r²SCAN+rVV10//rev-vdW-DF2 run on the reaction Ru(CO)4* → Ru(CO)3* + CO* on Ru(0001) (remark: the same calculation in rev-vdW-DF2 missed its lab check; a ligand is bound by another atom than usual; it probably has a faster way to split; an earlier saddle may be higher) finished: reaction barrier measured from the adsorbed reactant = 0.36 eV